Simulation summary

The (0001) surface of RuNi2Cu2 [R-3m] (10.2 Å film) was studied in r²SCAN+rVV10, where its surface energy equals 1.86 J m⁻².

Within HSEsol, the (100) facet of ordered Zr$_{0.5}$Ti$_{1.5}$Ge [No. 107] (3.7 Å slab) (remark: doubtful: it includes the strain energy of another functional's geometry) is found to have a surface energy of 2.25 J m⁻².

The (001) facet of BiPtS [No. 198] (9.4 Å slab) was studied in HSEsol+SOC (remark: doubtful: it includes the strain energy of another functional's geometry), where its surface energy equals 0.45 J m⁻².

Within MACE-MPA-0 (machine-learned potential), the (010) facet of Zn$_{2}$MgO$_{3}$ [No. 9] (14.5 Å slab) is found to have a surface energy of 1.13 J m⁻².

Within r2SCAN, the (001) facet of VNbSi [No. 62] (15.7 Å slab) is found to have a surface energy of 2.93 J m⁻².

The (110) surface of HfIrCoIn [F-43m] (4.5 Å film) was studied in PBEsol, where its surface energy equals 1.74 J m⁻².

The (010) surface of Cd2Hg2ZnS5 [Cm] (8.1 Å film) was studied in HSE06, where its surface energy equals 0.30 J m⁻².

The (100) surface of CaAl2Te4 [I422] (4.0 Å film) was studied in r2SCAN, where its surface energy equals 0.18 J m⁻².

Within vdW-DF3-opt2, the (010) surface of Sc2TiRu3Si3 [Amm2] (17.4 Å film) (remark: doubtful: it includes the strain energy of another functional's geometry) is found to have a surface energy of 2.43 J m⁻².

The (001) facet of Al$_{3}$Ni [No. 62] (9.6 Å slab) was studied in r2SCAN, where its surface energy equals 1.40 J m⁻².

The (11$\bar{2}$0) facet of AcCsS$_{2}$ [No. 160] (4.4 Å slab) was studied in r2SCAN, where its surface energy equals 0.50 J m⁻².

Within r2SCAN, the (110) facet of Zn$_{5}$Ir$_{4}$ [No. 139] (22.5 Å slab) is found to have a surface energy of 2.38 J m⁻².

The (110) surface of AgSnCrSe3 [Cmcm] (10.8 Å film) was studied in vdW-DF2 (remark: doubtful: it includes the strain energy of another functional's geometry), where its surface energy equals 0.36 J m⁻².

Within r²SCAN+rVV10, the (10$\bar{1}$0) facet of Au$_{6}$Ca$_{2}$Sb [No. 164] (5.5 Å slab) (remark: doubtful: it includes the strain energy of another functional's geometry) is found to have a surface energy of 1.01 J m⁻².

The (110) facet of AgW [No. 67] (10.3 Å slab) was studied in PBEsol, where its surface energy equals 2.11 J m⁻².

The (100) facet of GaCu$_{2}$Hf$_{2}$ [No. 127] (13.0 Å slab) was studied in HSE06 (remark: doubtful: it includes the strain energy of another functional's geometry), where its surface energy equals 1.92 J m⁻².

Within r2SCAN, the (11$\bar{2}$0) facet of BiY$_{4}$Mg$_{3}$ [No. 166] (8.0 Å slab) is found to have a surface energy of 0.89 J m⁻².

The (100) facet of AlAsO$_{4}$ [No. 65] (9.0 Å slab) was studied in PBEsol, where its surface energy equals 2.31 J m⁻².

Within r²SCAN+rVV10, the (100) surface of FeCo5Ni2 [I4/mmm] (6.9 Å film) (remark: doubtful: it includes the strain energy of another functional's geometry) is found to have a surface energy of 2.77 J m⁻².

Within LDA, the (100) facet of Al$_{2}$GaAs$_{3}$ [No. 31] (8.0 Å slab) (remark: doubtful: it includes the strain energy of another functional's geometry) is found to have a surface energy of 0.87 J m⁻².

The (10$\bar{1}$1) facet of Ba$_{2}$N [No. 166] (13.4 Å slab) was studied in PBEsol, where its surface energy equals 0.30 J m⁻².

The (100) facet of SnLaMg [No. 139] (9.1 Å slab) was studied in PET-OMat-S (machine-learned potential), where its surface energy equals 0.90 J m⁻².

Within r²SCAN+SOC, the (100) facet of Al$_{5}$Ni$_{2}$Zr [No. 139] (6.0 Å slab) (remark: doubtful: it includes the strain energy of another functional's geometry) is found to have a surface energy of 1.89 J m⁻².

The (001) facet of TlKCl$_{4}$ [No. 88] (11.3 Å slab) was studied in PET-OMAD-S (machine-learned potential), where its surface energy equals 0.07 J m⁻².

Within PET-OMat-S (machine-learned potential), the (010) facet of Hf$_{5}$YN$_{6}$ [No. 12] (4.8 Å slab) is found to have a surface energy of 2.87 J m⁻².

Within PET-OMat-S (machine-learned potential), the (010) facet of NiZr$_{2}$Si$_{2}$ [No. 12] (7.7 Å slab) is found to have a surface energy of 2.21 J m⁻².

The (11$\bar{2}$0) facet of BiSnAg [No. 166] (9.0 Å slab) was studied in r²SCAN+SOC (remark: doubtful: it includes the strain energy of another functional's geometry), where its surface energy equals 0.48 J m⁻².

Within HSE06, the (110) facet of Pt$_{4}$Ta$_{3}$ [No. 139] (9.5 Å slab) (remark: doubtful: it includes the strain energy of another functional's geometry) is found to have a surface energy of 2.10 J m⁻².

The (100) facet of RhHfSi [No. 62] (12.9 Å slab) was studied in r2SCAN, where its surface energy equals 2.65 J m⁻².

The (100) facet of Rh$_{3}$RuHf$_{4}$ [No. 139] (11.3 Å slab) was studied in PBEsol, where its surface energy equals 1.82 J m⁻².

Within PBEsol, the (110) facet of Zn$_{3}$NbTi$_{2}$ [No. 123] (4.0 Å slab) is found to have a surface energy of 1.95 J m⁻².

The (101) facet of In$_{3}$Sc$_{2}$Ca [No. 123] (13.6 Å slab) was studied in r²SCAN+D3(BJ)-ATM (remark: doubtful: it includes the strain energy of another functional's geometry), where its surface energy equals 1.16 J m⁻².